First-principles data

With optB86b-vdW, we obtain for Zr2WMo3N6 (space group P312, no. 149) a volume of 10.7 A^3/atom.

With HISS+SOC, we obtain for Ga6AlAsSb6 (space group Imm2, no. 44) (uniaxially strained by -1% along [100]) a volume of 27.3 A^3/atom.

Calculations on LaCuAuGe2 (space group I-4m2, no. 119) with PBEsol yield a volume of 19.0 A^3/atom.

Calculations on NbV5 (space group P-3m1, no. 164) with r2SCAN+SOC yield a volume of 14.1 A^3/atom.